Relaxed structures from a DFT study of these cases:
- the A step (close-packed, with a square microfacet) on the (111) surface of Co (Fm-3m); unreconstructed, one layer high, from the vicinal (223) surface with terraces 9.9 Å wide
- the (223) surface of Co (Fm-3m); unreconstructed, vicinal to (111)

They can include metastable forms, forms that only their symmetry keeps from distorting, and reference structures, such as a clean host or a free molecule. Many lattices were held, and may come from another functional.

A slab (42 Co atoms, net moment 68.7 μB), relaxed in PBEsol:
42
Lattice="2.4482 0 0 0 10.0943 0 0 0 29.2" pbc="T T F"
Co 0.612 7.904 6.098
Co 1.836 9.94 6.483
Co 0.612 1.919 6.877
Co 1.836 4.001 7.287
Co 0.612 6.073 7.62
Co 1.836 8.162 8.095
Co 0.612 0.154 8.511
Co 1.836 2.227 8.909
Co 0.612 4.288 9.333
Co 1.836 6.362 9.739
Co 0.612 8.452 10.201
Co 1.836 0.444 10.628
Co 0.612 2.524 11.04
Co 1.836 4.601 11.452
Co 0.612 6.675 11.858
Co 1.836 8.756 12.285
Co 0.612 0.736 12.712
Co 1.836 2.819 13.134
Co 0.612 4.891 13.55
Co 1.836 6.971 13.959
Co 0.612 9.052 14.387
Co 1.836 1.043 14.813
Co 0.612 3.123 15.241
Co 1.836 5.203 15.65
Co 0.612 7.276 16.066
Co 1.836 9.358 16.488
Co 0.612 1.338 16.915
Co 1.836 3.419 17.342
Co 0.612 5.493 17.748
Co 1.836 7.57 18.16
Co 0.612 9.65 18.572
Co 1.836 1.642 18.999
Co 0.612 3.733 19.461
Co 1.836 5.806 19.867
Co 0.612 7.867 20.291
Co 1.836 9.94 20.689
Co 0.612 1.932 21.105
Co 1.836 4.021 21.58
Co 0.612 6.094 21.913
Co 1.836 8.175 22.323
Co 0.612 0.155 22.717
Co 1.836 2.19 23.102

A slab (30 Co atoms, net moment 49.6 μB), relaxed in PBEsol:
30
Lattice="2.4482 0 0 0 10.0943 0 0 0 24.2" pbc="T T F"
Co 0.612 0.181 6.11
Co 1.836 2.22 6.5
Co 0.612 4.288 6.891
Co 1.836 6.368 7.299
Co 0.612 8.444 7.637
Co 1.836 0.435 8.111
Co 0.612 2.52 8.532
Co 1.836 4.599 8.924
Co 0.612 6.664 9.338
Co 1.836 8.74 9.755
Co 0.612 0.734 10.229
Co 1.836 2.817 10.655
Co 0.612 4.897 11.06
Co 1.836 6.981 11.461
Co 0.612 9.054 11.879
Co 1.836 1.041 12.321
Co 0.612 3.113 12.739
Co 1.836 5.197 13.14
Co 0.612 7.277 13.545
Co 1.836 9.361 13.971
Co 0.612 1.354 14.445
Co 1.836 3.43 14.862
Co 0.612 5.495 15.276
Co 1.836 7.574 15.668
Co 0.612 9.659 16.089
Co 1.836 1.65 16.563
Co 0.612 3.726 16.901
Co 1.836 5.807 17.309
Co 0.612 7.875 17.7
Co 1.836 9.913 18.09
